MoTa4, (100) film, approximately 11 Å thick, {210} in cubic notation, with niobium replacing the outermost tantalum | HISS | calculated bandgap energy: 0.00 eV
RuIr7 (Fm-3m), neutral Ru-on-Ir antisite (next to 12 Ir), 32-atom cell | r²SCAN | D(E) averaged from about 0.4 eV below to about 0.4 eV above EF: 0.917 states/eV per atom